DFT results

r²SCAN gives a Ga atom (bonded to 4 O; 3.90 Å from the defect) at an O vacancy holding one H (charge +1; as H on metal; the missing O was bonded to 2 Ga and 1 Zn; nearest metals Ga at 1.8 Å, Zn at 1.8 Å, Ga at 2.9 Å, Zn at 3.8 Å and Ga at 3.9 Å) in InGaZnO4 in the amorphous phase (remark: such values missed their lab check; a learned potential made the glass) a nuclear quadrupole coupling constant C_Q of ⁷¹Ga of -8.7 MHz and an asymmetry parameter of the nuclear quadrupole interaction of 0.69.